Calculated properties

Task: estimate the r²SCAN result for Ni in solid solution in cubic ruthenium aluminide (RuAl) (Pm-3m, #221) (rich limits set by the pure elements or spontaneous vacancies, ignoring other compounds) (remark: this method missed its lab check).
Answer: equilibrium activation energy of diffusion by Ru vacancies, from its most stable site (Ru-rich) 3.96 eV and equilibrium activation energy of diffusion by Ru vacancies, from its most stable site (Al-rich) 2.53 eV

Task: estimate the PBEsol on r2SCAN geometries result for W in solid solution in cubic RuTi (Pm-3m, #221) (rich limits set by the pure elements or spontaneous vacancies, ignoring other compounds) (remark: the same calculation in r2SCAN missed its lab check; this route is in doubt).
Answer: equilibrium activation energy of diffusion by Ru vacancies, from its most stable site (Ru-rich) 8.05 eV and equilibrium activation energy of diffusion by Ru vacancies, from its most stable site (Ti-rich) 5.49 eV